Computed values

Within ωB97M-V/C-PCM//B3LYP-D4, the aqueous cleavage of the Si-O bond of SiH(OH)2-OSiH3 (a cluster model of hydrogen silsesquioxane) by water (helped by H3PO4) (explicit solvation by 3 further H2O, 1 mol dm⁻³ etchant, by an associative mechanism) (remark: this method missed its lab check; the change with temperature is unreliable) is found to have a log10 of the Eyring rate constant per bond (s⁻¹) at 80 °C and 1 M etchant of -1.4 and a log10 of the Eyring rate constant per bond (s⁻¹) at 160 °C and 1 M etchant of -0.8.

Within LC-ωPBE-D3(BJ)/SMD//B3LYP-D4, HF-induced Si–C bond scission in SiF$_{3}$–CH$_{3}$ (low-k OSG cluster model) in water (1 further explicit water, etchant at 1 mol/L, associative path) (remark: this method missed its lab check; the change with temperature is unreliable) is found to have a log10 of the Eyring rate constant per bond (s⁻¹) at 80 °C and 1 M etchant of -10.0.

the Ge-Si bond-breaking step in wet etching of SiGe (modeled by the GeH(SiH$_{3}$)F-SiH$_{3}$ cluster) by liquid water (associative mechanism, in pure water, 3 extra water molecules treated explicitly) was studied in r²SCAN-D4/SMD//B3LYP-D4 (remark: this method missed its lab check; the change with temperature is unreliable; ωB97M-V's barriers for Ge and SiGe are far above those from measured etch rates), where its log10 k (Eyring, per bond, k in s⁻¹, 80 °C, pure water) equals -10.7 and its log10 k (Eyring, per bond, k in s⁻¹, 160 °C, pure water) equals -7.8.

the aqueous cleavage of the Si-Si bond of SiH3-SiH3 (a cluster model of silicon) by HO2⁻ (keeping its O-O bond) (explicit solvation by 3 further H2O, 1 mol dm⁻³ etchant, by an associative mechanism) was studied in r²SCAN-D4/SMD//B3LYP-D4 (remark: this method missed its lab check; the change with temperature is unreliable), where its log10 of the Eyring rate constant per bond (s⁻¹) at 80 °C and 1 M etchant equals 2.8.

the Si-N cleavage reaction in silicon nitride wet etching by aqueous HF2⁻ (model cluster Si(OH)3-NHSi(OH)3) (3 added explicit waters, c(etchant) = 1 mol/L, along the associative path) was studied in PBE0-D3(BJ)/SMD//B3LYP-D4 (remark: this method missed its lab check; the change with temperature is unreliable; ωB97M-V's Si-N barriers are far below those from measured etch rates), where its log10 of the Eyring rate constant per bond (s⁻¹) at 80 °C and 1 M etchant equals 4.3.

Within r²SCAN-D4/SMD//B3LYP-D4, the breaking of the Si-N bond of the SiN_x model cluster Si(NH$_{2}$)$_{3}$-NHSi(NH$_{2}$)$_{3}$ by the HF/H$_{3}$O⁺ pair in water (associative route in 1 M pre-associated etchant with 3 extra explicit solvent waters) (remark: this method missed its lab check; the change with temperature is unreliable; probably overstates the barrier, as another protonated group would leave first; ωB97M-V's Si-N barriers are far below those from measured etch rates) is found to have a log10 of the pseudo-first-order Eyring rate constant per bond in s⁻¹ at 80 °C and 1 mol/L preassociated etchant of 5.0.

Within LC-ωPBE-D3(BJ)/SMD//B3LYP-D4, the reaction of aqueous HF$_{2}$⁻ with the arsenic-doped oxide model cluster SiF$_{3}$-OAs(OH)$_{2}$ that breaks the Si–O bond (explicit solvation by 3 further H2O, 1 mol dm⁻³ etchant, by an associative mechanism) (remark: this method missed its lab check; the change with temperature is unreliable) is found to have a log10 of the Eyring rate constant per bond (s⁻¹) at 80 °C and 1 M etchant of 6.4.

Within PBE0-D3(BJ)/SMD//B3LYP-D4, Ge–O bond cleavage in Ge(OH)$_{3}$-OGe(OH)$_{3}$ (a cluster model of GeO$_{2}$) by HF together with H$_{3}$O⁺ in aqueous solution (associative route in 1 M pre-associated etchant with 3 extra explicit solvent waters) (remark: this method missed its lab check; the change with temperature is unreliable) is found to have a log10 of the pseudo-first-order Eyring rate constant per bond in s⁻¹ at 80 °C and 1 mol/L preassociated etchant of 6.1.

the H$_{3}$PO$_{4}$-aided aqueous reaction of water with the SiO$_{2}$ model cluster Si(OH)$_{3}$-OSi(OH)F$_{2}$ that breaks the Si–O bond (explicit solvation by 3 further H2O, 1 mol dm⁻³ etchant, by an associative mechanism) was studied in PBE0-D3(BJ)/SMD//B3LYP-D4 (remark: this method missed its lab check; the change with temperature is unreliable), where its log10 of the Eyring rate constant per bond (s⁻¹) at 80 °C and 1 M etchant equals 1.2 and its log10 of the Eyring rate constant per bond (s⁻¹) at 160 °C and 1 M etchant equals 1.2.

Ge–O scission in Ge(OH)$_{3}$-OH by HF(aq) (explicit solvation by 3 further H2O, 1 mol dm⁻³ etchant, by an associative mechanism) was studied in ωB97M-V/C-PCM//B3LYP-D4 (remark: this method missed its lab check; the change with temperature is unreliable), where its log10 of the Eyring rate constant per bond (s⁻¹) at 80 °C and 1 M etchant equals 5.2.

the NH$_{3}$-aided aqueous reaction of water with the GaP model cluster Ga(OH)$_{2}$(H$_{2}$O)-PH$_{2}$ that breaks the Ga–P bond (hydrolysis in 1 M etchant with 3 extra explicit solvent waters) was studied in LC-ωPBE-D3(BJ)/SMD//B3LYP-D4 (remark: this method missed its lab check; the change with temperature is unreliable; the metal has fewer neighbors than in many solids, so may react far more easily than its film; the metal may hold too few waters; ωB97M-V's barriers on metals are below measured ones), where its log10 of the Eyring rate constant per bond (s⁻¹) at 80 °C and 1 M etchant equals 3.1.

the aqueous cleavage of the Si-N bond of Si(OH)3-NH2 (a cluster model of silicon nitride) by F⁻ (4 further explicit waters, etchant at 1 mol/L, associative path) was studied in LC-ωPBE-D3(BJ)/SMD//B3LYP-D4 (remark: this method missed its lab check; the change with temperature is unreliable; ωB97M-V's Si-N barriers are far below those from measured etch rates), where its log10 of the Eyring rate constant per bond (s⁻¹) at 80 °C and 1 M etchant equals 4.2.

the aqueous oxidation of the Si-Si bond of SiH(GeH3)2-SiH3 (a cluster model of SiGe) by HO2⁻ (explicit solvation by 3 extra waters, 1 molar etchant, oxidation in more than one elementary step) was studied in ωB97M-V/C-PCM//B3LYP-D4 (remark: this method missed its lab check; the change with temperature is unreliable), where its log10 of the Eyring rate constant per bond (s⁻¹) at 80 °C and 1 M etchant equals 3.8.

Within LC-ωPBE-D3(BJ)/SMD//B3LYP-D4, the aqueous reaction in which the HO$_{2}$⁻ anion oxidizes the silicon–germanium bond of the SiGe model cluster SiH(OH)$_{2}$-GeH$_{3}$ (explicit solvation by 3 extra waters, 1 molar etchant, oxidation in more than one elementary step) (remark: this method missed its lab check; the change with temperature is unreliable; ωB97M-V's barriers for Ge and SiGe are far above those from measured etch rates) is found to have a log10 of the Eyring rate constant per bond (s⁻¹) at 80 °C and 1 M etchant of 5.0.

aqueous-phase Si-N cleavage by HF + HCl in SiF$_{3}$-N(SiH$_{3}$)$_{2}$ (SiN cluster model) (associative route in 1 M pre-associated etchant with 3 extra explicit solvent waters) was studied in r²SCAN-D4/SMD//B3LYP-D4 (remark: this method missed its lab check; the change with temperature is unreliable; ωB97M-V's Si-N barriers are far below those from measured etch rates), where its log10 of the pseudo-first-order Eyring rate constant per bond in s⁻¹ at 80 °C and 1 mol/L preassociated etchant equals 5.2.

the aqueous cleavage of the Hf-N bond of Hf(NH2)3-NHHf(NH2)3 (a cluster model of a nitrogen-rich nitride of Hf) by H2O2 (keeping its O-O bond) (3 additional explicit H₂O, etchant at 1 mol L⁻¹, path starting with binding of the new group at the metal center) was studied in r²SCAN-D4/SMD//B3LYP-D4 (remark: this method missed its lab check; the change with temperature is unreliable; rough, as its top isn't a saddle; the metal has fewer neighbors than in many solids, so may react far more easily than its film; the metal may hold too few waters; ωB97M-V's barriers on metals are below measured ones; forms with a further bridge, which can be much lower, were left out), where its log10 of the Eyring rate constant per bond (s⁻¹) at 80 °C and 1 M etchant equals 5.9.